DFT results

Compound  Space group  System  Method  Result
MgHg2Te3  Imm2  (100) surface, 9.2 Å film  LAK  ionization potential (IP) 5.36 eV
LaRhSn5  P4/mmm  -  r2SCAN  density of states within about 0.4 eV of the Fermi energy 0.463 states/eV per atom